DFT results

Ga3AsP2 (Cmc21), (100) surface, 17.5 Å film / PBEsol / surface formation energy: 0.76 J m⁻²
In12TeSe10S, ultrathin sheet / LDA / electron affinity: 4.41 eV
Al4In4Sb7As (Fmm2) / LAK (remark: doubtful: it includes the strain energy of another functional's geometry) / mixing enthalpy with respect to Fmm2 In8Sb7As and Fmm2 Al8Sb7As: 15.30 meV per atom
cubic lanthanum hexaboride (LaB6) (Pm-3m), (1 1 0) surface, film 5.8 angstroms in thickness / PBEsol / avg. NN distance rNN: 1.869 Å / film thickness (nucleus to nucleus): 4.645 Å / separation of the closest pair of atoms: 1.645 Å
trigonal Zn2CaAs2 (P-3m1), (10-11) surface, film 9.7 angstroms in thickness / PBEsol (remark: doubtful: it includes the strain energy of another functional's geometry) / surface formation energy: 0.81 J m⁻²
trigonal ordered Cs0.5K0.5Br (P-3m1), (11-20) surface, film 9.4 angstroms in thickness / HSE06@PBE / calculated minimum direct band gap: 5.154 eV
trigonal ordered Si0.5Ge0.375Sn0.125 (P3m1) / SCAN / N(E) within ~0.4 eV of EF: 0.081 states/eV per atom
tetragonal ordered W0.5Mo0.5Si2 (P4/mmm), (1 1 0) surface, film 9.0 angstroms in thickness / PBEsol / work function Φ: 4.38 eV